{"compound": "near-interface Sn_Ga with added H in a-SiO2/a-InGaZnO4 (model 2)", "system": "2.5 Å into the a-InGaZnO4 from interface 1", "method": "hybrid DFT (HSE06)", "remark": "one site in one model; shallow levels aren't counted; includes a wider rearrangement of the stack", "stable charge across the gap of amorphous InGaZnO4 [e]": 2}